Simulation summary

Crystal & Symmetry & Case & Method & Remark & Result \\
\hline
AgAuN$_{4}$Te$_{2}$ & P$\bar{1}$ & under uniaxial strain of +1.5% in the [010] direction & r2SCAN+D3(BJ) & doubtful: the cell isn't fully relaxed; without LO-TO splitting & maximum zone-center phonon frequency (no LO-TO splitting) 2395 cm⁻¹ \\
BeCd$_{2}$ZnTe$_{4}$ & R3m & biaxially strained by +1% in the (0001) plane & PBEsol & - & calculated VBM–CBM gap 1.0 eV \\
Fe$_{2}$InB$_{2}$ & Cmmm & - & LDA & not the ground state; doubtful: it includes the strain energy of another functional's geometry & ΔH$_{f}$ -0.1 eV per atom \\
CsO$_{2}$Cl & Cmcm & - & HSE06 & - & calculated lowest direct bandgap 4.502 eV \\